Calculated properties

crystal; space group; system; theory; result
InCl3 (indium trichloride); C2/m; -; vdW-DF-C09; volume 26 Å³ per atom
intermetallic RuAl8; I4/mmm; (110) surface, 11.9-Å-thick slab; r²SCAN; "mean distance to the nearest neighbour 2.693 Å; distance between the film's outermost nuclei 10.10 Å; shortest distance between two atoms 2.671 Å"